With HSE, we obtain for the point defect In(Cd) (next to 4 S) in Pb3Cd3S4Se2 in Cm (site fraction 1/9) (remark: doubtful: it includes the strain energy of another functional's geometry) a ΔE_sub of 0.94 eV.

With MACE-MPA-0 (machine-learned potential), we obtain for the point defect Rh(Si) in L12 trinickel silicide (site fraction 1/8) a ΔE_sub of 2.18 eV.

With DFT-LDA, we obtain for the point defect P(Se) in ordered Cd0.2Zn0.8S0.8Se0.2 in I-4m2 (site fraction 1/5) (remark: doubtful: it includes the strain energy of another functional's geometry) a ΔE_sub of 1.99 eV.

With HSE, we obtain for the point defect I(S) in kesterite CZTS (site fraction 1/16) (remark: doubtful: it includes the strain energy of another functional's geometry) a ΔE_sub of 1.61 eV.